Calculated properties

- SrCa5Zn4 (P4/mmm), (101) surface, 10.8 Å film: BEEF-vdW (remark: doubtful) mean density of states in a window of roughly ±0.2 eV centred on EF 0.925 states/eV per atom